First-principles data

compound; space group; case; functional; result
HfNTi; No. 65; -; DFT-r2SCAN; "shear modulus μ 114 GPa; Young's modulus 290 GPa"
MoSc; No. 221; (110)-oriented surface; DFT-r2SCAN; surface energy γ 0.51 J/m^2